DFT results

Task: estimate the AM05 result for Mo₄CP (I422).
Answer: DOS near E_F (about ±0.4 eV) 0.685 states/eV per atom

Q: What does r²SCAN+rVV10 give for a neutral palladium-on-yttrium antisite defect in Y-Pd-In-Al compound Y₃PdIn₂Al₃ (P31m) (simulation box of 27 atoms)?
A: The DOS near E_F (about ±0.4 eV) is 0.391 states/eV per atom.

Q: What does DFT-r2SCAN give for a neutral hafnium monovacancy in HfZr₃NbN₅ (hafnium zirconium niobium nitride) (I4mm) (simulation box of 50 atoms) (remark: doubtful: the cells may differ in a second way, such as a distortion that only some of them made, so their differences needn't come from the stated change)?
A: The DOS near E_F (about ±0.4 eV) is 0.317 states/eV per atom.

Task: estimate the r²SCAN+D3(BJ) result for a neutral lanthanum self-interstitial in La₂Te₅ (lanthanum telluride) (Cmcm) (simulation box of 28 atoms) (remark: doubtful: the cell, or its vacuum, may be too small for this result).
Answer: DOS near E_F (about ±0.4 eV) 0.256 states/eV per atom

Task: estimate the r²SCAN+rVV10 result for the Fe-Ga compound Fe₃Ga (Pm-3n).
Answer: DOS near E_F (about ±0.4 eV) 0.563 states/eV per atom, spin polarisation near the Fermi level -31.79 % and maximum spin magnetic moment on a single atom 2.720 μ_B
Experiment gives Fe3Ga (Fm-3m) an ordered moment of 2.18 μB (for Fe, 298 K, site D).

Task: estimate the DFT-r2SCAN result for a neutral Ca-on-Al antisite (site 3 of 3) in Ca2PtPd3Al4 (P-4m2) (40-atom cell).
Answer: DOS near E_F (about ±0.4 eV) 0.430 states/eV per atom

Q: What does DFT-PBEsol give for a neutral O interstitial in Sc3Cu2Zn (P-3m1) (36-atom cell)?
A: The DOS near E_F (about ±0.4 eV) is 0.845 states/eV per atom.

Task: estimate the DFT-r2SCAN result for the Ru-Be-Sn compound Ru₄BeSn₇ (Cm) (two dopants in close proximity).
Answer: DOS near E_F (about ±0.4 eV) 0.547 states/eV per atom

Task: estimate the MS1 result for the Ba-Sr-Zn-Ga compound Ba₂SrZn₂Ga₂ (R-3m).
Answer: DOS near E_F (about ±0.4 eV) 0.801 states/eV per atom

Q: What does DFT-HSE06 give for Zr₂O (zirconium oxide) (Pnnm)?
A: The DOS near E_F (about ±0.4 eV) is 0.313 states/eV per atom, the G_VRH is 110.2 GPa, the E_VRH is 272.5 GPa, the Poisson's ratio (Hill) is 0.236, the v_L (polycrystal) is 6.758 km s⁻¹ and the speed of sound (shear waves, polycrystal) is 3.971 km s⁻¹.

Task: estimate the DFT-r2SCAN result for manganese on the niobium site in Nb₃Te (niobium telluride) (Pm-3n) (1 out of 24).
Answer: DOS near E_F (about ±0.4 eV) 0.524 states/eV per atom, spin polarisation near the Fermi level 6.37 %, total spin magnetic moment of the cell 2.552 μ_B and maximum spin magnetic moment on a single atom 3.476 μ_B

Q: What does LAK give for Y3Ir2Pd (Cmmm)?
A: The DOS near E_F (about ±0.4 eV) is 0.396 states/eV per atom.

Task: estimate the DFT-r2SCAN result for a neutral hafnium-on-scandium antisite defect in ScHf₂ZrN₄ (scandium hafnium zirconium nitride) (P2/m) (simulation box of 32 atoms).
Answer: DOS near E_F (about ±0.4 eV) 0.284 states/eV per atom

Q: What does MS0 give for Pd₈Te₇Cl (Cm) (two dopants in close proximity)?
A: The DOS near E_F (about ±0.4 eV) is 0.501 states/eV per atom.

Task: estimate the HISS result for cerium on the titanium site (6-fold site) in TiO (titanium monoxide) (P-62m) (16.7% Ce-doped) (remark: doubtful: the average over energy may be far from the value at the Fermi level itself, and can even change the other way).
Answer: DOS near E_F (about ±0.4 eV) 0.076 states/eV per atom

Q: What does r²SCAN+SOC give for a neutral nitrogen-on-arsenic antisite defect in In₂AlN₂As (Imm2) (simulation box of 30 atoms)?
A: The DOS near E_F (about ±0.4 eV) is 0.055 states/eV per atom.

Q: What does r²SCAN+SOC give for Ba3Ti2O6 (I4/mmm)?
A: The DOS near E_F (about ±0.4 eV) is 0.405 states/eV per atom.

Q: What does WC give for a neutral interstitial carbon atom in Ni-Zn compound Ni₃Zn₄ (P6₃/m) (simulation box of 28 atoms)?
A: The DOS near E_F (about ±0.4 eV) is 0.483 states/eV per atom.

Q: What does DFT-HSE06 give for a neutral Zn-on-Sc antisite in ScZn2 (P6/mmm) (36-atom cell)?
A: The DOS near E_F (about ±0.4 eV) is 0.439 states/eV per atom.

Q: What does DFT-PBEsol give for platinum on the nickel site (site 1 of 2) in SrNi₄O₈ (strontium nickel oxide) (R-3m) (1 out of 8)?
A: The DOS near E_F (about ±0.4 eV) is 0.492 states/eV per atom, the spin polarisation near the Fermi level is 54.90 %, the total spin magnetic moment of the cell is 3.917 μ_B and the maximum spin magnetic moment on a single atom is 1.148 μ_B.

Q: What does SCAN give for Cr₆InSi (chromium indium silicide) (Pm-3)?
A: The DOS near E_F (about ±0.4 eV) is 0.670 states/eV per atom.

Task: estimate the r²SCAN+SOC result for a neutral yttrium self-interstitial in Y₈SbAs₃Te₄ (R-3m) (simulation box of 32 atoms).
Answer: DOS near E_F (about ±0.4 eV) 0.455 states/eV per atom

Q: What does DFT-r2SCAN give for the Ru-Fe-Co-Ga compound RuFeCoGa (F-43m)?
A: The DOS near E_F (about ±0.4 eV) is 0.585 states/eV per atom, the spin polarisation near the Fermi level is -22.63 % and the maximum spin magnetic moment on a single atom is 3.019 μ_B.

Task: estimate the DFT-PBEsol result for a neutral H interstitial in Ta5AlSi2 (I4/mcm) (32-atom cell).
Answer: DOS near E_F (about ±0.4 eV) 0.285 states/eV per atom